Calculated properties

We ran r2SCAN on InP (F-43m) at a substitutional Se doping level of 3.1×10²⁰ cm⁻³ (P-site dopant fraction x = 1.56%) (periodically arranged neutral impurities, cell dimensions from r2SCAN+rVV10 for the undoped crystal, no spin-orbit interaction) (remark: the same calculation in HSE06 missed its lab check; the sampled k-points may miss some valleys) and found that its Fermi level above the valence band edge is 1.886 eV, its rise of the absorption edge is 0.883 eV, its optical effective mass of the electrons is 0.262 m_e and its unscreened plasma energy is 1.27 eV.
We ran ωB97X-D3(BJ) on gaseous SnMe3Et⁺ (doublet, cation of: ethyltrimethyltin) and found that its zero-point energy is 4.673 eV.
We ran r²SCAN on PBEsol geometries on S interstitial at the 1/2⟨111⟩ 71° mixed dislocation in W (space group Im-3m) (slip vector 1/2⟨111⟩ on (110), line sense along ⟨111⟩, one defect per 8.2 Å of dislocation length) (remark: this method missed its lab check) and found that its binding energy to the dislocation (positive if they attract) is 6.31 eV.
When RhAl (space group Pm-3m) (0.2 at.% excess Rh) is calculated with PBEsol + transition-state theory with r²SCAN vibrations (remark: the same calculation in r2SCAN missed its lab check on diffusion in compounds; a lower path may exist), the Arrhenius activation energy at 300 °C of the net-transport (not tracer) diffusivity of Rh is 2.54 eV, the log10 of the net-transport (not tracer) diffusivity of Rh in cm²/s at 100 °C is -38.2, the log10 of the net-transport (not tracer) diffusivity of Rh in cm²/s at 300 °C is -26.0 and the log10 of the net-transport (not tracer) diffusivity of Rh in cm²/s at 400 °C is -22.7.